DFT results

* Hf2S (P63/mmc), (11-20) surface, 8.4 Å film: r²SCAN average DOS within approximately ±0.2 eV of the Fermi level 0.553 states/eV per atom